Calculated properties

PBEsol ΔSCF on HSE06 geometries predicts that an O atom (bonded to 1 Ga at 1.88 Å, 2 Zn at 1.98 to 2.07 Å and 1 In at 2.23 Å; 6.5 Å into the amorphous InGa3Zn2O8 from the interface) in a stack of a-Al2O3 on a-InGa3Zn2O8 (remark: atoms' shifts narrowly missed their lab check; one small model of the interface) has an O 1s binding energy shift relative to the average inside the amorphous InGa3Zn2O8 of 0.58 eV, an O 1s BE shift due to initial-state effects, relative to the average BE inside the a-InGa3Zn2O8 layer of 0.69 eV and a final-state term of ΔE_B(O 1s) relative to the mean line inside the a-InGa3Zn2O8 of -0.11 eV. r2SCAN ΔSCF gives an O atom (neighbours Ga at 1.98 Å (which has 6 O), In at 2.10 Å (6 O), In at 2.14 Å (6 O)) in amorphous In-Ga-O with In:Ga = 2:1 (sample 2, generated by quenching, no defect introduced) (remark: not checked against measurements; a learned potential made the glass) a ΔBE(O 1s) relative to the O mean in the defect-free film of -0.58 eV. r2SCAN ΔSCF on HSE06 geometries predicts that an O atom (bonded to 1 H at 0.97 Å, 1 Si at 1.74 Å and 1 Al at 1.82 Å; bonded to the added H; 1.2 Å into the amorphous SiO2 from the interface) at interstitial H (charge +1; 1.9 Å into the amorphous SiO2 from the interface) in a stack of amorphous Al2O3 on amorphous SiO2 (remark: atoms' shifts narrowly missed their lab check; one small model of the interface; includes this model's interface dipole) has an O 1s binding energy shift relative to the average inside the defect-free amorphous Al2O3 of 4.01 eV. RPBE ΔSCF on r2SCAN+rVV10 geometries gives an O atom (bonded to O, and to Co of the surface) of intact adsorbed O2 on bare Co(0001) (coverage 1.19 per nm²) (remark: not checked against measurements; at best metastable, as a reacted form is lower) a ΔE_B(O 1s) relative to O bound to 2 H in H2O(g), with the adsorbate-free work function φ added to the Fermi-referenced E_B of -5.09 eV. PBEsol ΔSCF on r2SCAN+rVV10 geometries gives an O atom (bonded to C, and to Mo of the surface) of intact adsorbed CO2 on half-monolayer (2×1) phase of O in triply coordinated sites on Mo(110) (coverage 0.89 × 10¹⁴ cm⁻²) (remark: not checked against measurements) an O 1s BE shift (after adding the work function of the surface without adsorbates, reference: O attached to C in CO2 vapor) of -5.58 eV. r2SCAN ΔSCF gives an O atom (neighbours Ga at 1.90 Å (which has 4 O), Ga at 2.06 Å (5 O), In at 2.17 Å (5 O), In at 2.27 Å (5 O); 3.26 Å from the defect) at an O vacancy (charge +2; the missing O was bonded to 1 In, 1 Ga and 2 Zn; nearest metals Zn at 2.1 Å, Zn at 2.2 Å, Ga at 2.2 Å, In at 2.3 Å and Ga at 2.9 Å) in amorphous InGaZnO4 cooled from the melt at 3 K/ps (remark: not checked against measurements; a learned potential made the glass; without the cell's charged background, about 0.2 eV higher per unit of positive charge) a ΔBE(O 1s) relative to the O mean in the defect-free film of 0.51 eV. LAK ΔSCF on r2SCAN geometries gives an O atom (bonded to 3 Hf at 2.08 to 2.12 Å; 3.1 Å from the defect's centre; 4.3 Å into the monoclinic HfO2(010) from the electrode's outer plane) at N on O's site (4.3 Å into the monoclinic HfO2(010) from the electrode's outer plane) in a stack of monoclinic HfO2(010) sandwiched between TiN(001) electrodes (remark: atoms' shifts narrowly missed their lab check; one small model of the interface; the stack has a lower, rebuilt form; includes a wider rearrangement of the stack; the shift's zero is unsure by a few tenths of an eV) an O 1s binding energy shift referenced to the average in defect-free monoclinic HfO2(010) at 3–5.5 Å from the metal of 0.44 eV. PBEsol ΔSCF on HSE06 geometries gives an O atom (bonded to 2 Si at 1.69 to 1.70 Å and 1 Hf at 2.33 Å; 0.6 Å into the amorphous SiO2 from the interface) in a stack of (001)-oriented monoclinic HfO2 on amorphous SiO2 (remark: atoms' shifts narrowly missed their lab check; one small model of the interface; includes this model's interface dipole) a ΔE_B(O 1s) relative to the average inside monoclinic HfO2 of 2.00 eV, an initial-state part of the O 1s shift (relative to the mean line inside the monoclinic HfO2) of 1.03 eV and a final-state (screening) part of the O 1s shift (relative to the mean line inside the monoclinic HfO2) of 0.97 eV. r2SCAN ΔSCF predicts that an O atom (neighbours Ga at 2.01 Å (which has 6 O), In at 2.17 Å (6 O), Zn at 2.22 Å (5 O), In at 2.26 Å (5 O)) in a-In–Ga–Zn–O with cation ratio In:Ga:Zn = 2:1:2 (sample 4, generated by quenching, no defect introduced) (remark: not checked against measurements; a learned potential made the glass) has a ΔBE(O 1s) relative to the O mean in the defect-free film of -0.29 eV. PBEsol ΔSCF on r2SCAN+rVV10 geometries predicts that an O atom (in C2H3O2; bonded to C, and to Zr of the surface) of reacted acetic acid (split into C2H3O2 (on Zr) and H (on O)) on monoclinic ZrO2(-111) hydroxylated to 4.5 bridged OH groups/nm² (coverage 0.75 × 10¹⁴ cm⁻²) (remark: not checked against measurements; other products may be lower) has an O 1s core-level shift with respect to C-bound O in gaseous AcOH of -1.79 eV. HSE06 ΔSCF on r2SCAN+rVV10 geometries predicts that an O atom (in C2H4O2; bonded to H and C; donating an H bond to O) of reacted acetic acid (turned into C3H7O2 (with CH3 from the slab, on Si)) on amorphous SiO2 with 2.1 OSiMe3 and 2.1 OH per nm² (coverage 0.69 per nm²) (remark: not checked against measurements; one small patch, and a learned potential made the glass; the surface is metastable, as it has a lower form; other products may be lower) has an O 1s BE shift (ref. O bound to H and C in AcOH gas) of -2.88 eV. PBEsol ΔSCF on HSE06 geometries gives an O atom (bonded to 3 Si at 1.75 to 1.82 Å; 4.5 Å from the defect's centre; 5.1 Å into the amorphous SiO2 from the interface) at an O vacancy (charge +2; 3.3 Å into the amorphous SiO2 from the interface) in a stack of o-Hf0.5Zr0.5O2(100) on a-SiO2 (remark: atoms' shifts narrowly missed their lab check; one small model of the interface; the alloy is an ordered stand-in; includes this model's interface dipole) a core-level O 1s binding-energy shift (relative to the mean line inside the orthorhombic Hf0.5Zr0.5O2 without the defect) of 4.81 eV, an initial-state part of the O 1s shift (relative to the mean line inside the orthorhombic Hf0.5Zr0.5O2 without the defect) of 3.43 eV and a total minus initial-state O 1s binding-energy shift, both referenced to the average inside orthorhombic Hf0.5Zr0.5O2 without the defect of 1.38 eV. PBEsol ΔSCF on HSE06 geometries gives an O atom (bonded to 3 Hf at 2.03 to 2.11 Å; 2.6 Å from the defect's centre; 5.2 Å into the amorphous HfO2 from the interface) at an O vacancy (charge 0; 4.2 Å into the amorphous HfO2 from the interface) in a stack of HfO2 on Si(001) (remark: atoms' shifts narrowly missed their lab check; one small model of the interface) an O 1s chemical shift relative to the same atom in the absence of the defect of 0.01 eV, a contribution of initial-state effects to the oxygen 1s XPS shift compared with the same atom without the defect of 0.10 eV and a final-state contribution to the O 1s core-level shift relative to the same atom without the defect of -0.09 eV. HSE06 ΔSCF gives an O atom (bonded to 2 Si at 1.62 Å with an angle of 131°; 6.7 Å into the amorphous SiO2 from the interface) in a stack of monoclinic ZrO2(001) on amorphous SiO2 (remark: atoms' shifts narrowly missed their lab check; one small model of the interface; includes this model's interface dipole) a ΔE_B(O 1s) relative to the average inside monoclinic ZrO2 of 1.91 eV. HSE06 ΔSCF gives an O atom (bonded to 1 H at 0.97 Å and 2 Hf at 2.23 to 2.25 Å; bonded to the added H; at the interface) at interstitial H (charge +1; 0.4 Å into the amorphous HfO2 from the interface) in a stack of amorphous HfO2 on amorphous InGaZnO4 (remark: atoms' shifts narrowly missed their lab check; one small model of the interface; includes a wider rearrangement of the stack) an O 1s binding energy shift relative to the average inside the defect-free amorphous InGaZnO4 of 0.91 eV. HSE06 ΔSCF on r2SCAN geometries predicts that Si on In's site next to interstitial H in bixbyite In2O3 (Ia-3) (charge +2, on the In site with 6 O at 2.13 to 2.23 Å, atom: O with 1 H at 0.98 Å, 3 In at 2.16 to 2.23 Å and 1 O at 2.53 Å, 1.0 Å from the defect) (remark: such values missed their lab check) has an O 1s core-level shift (CLS) referenced to the ideal bulk crystal of 2.49 eV.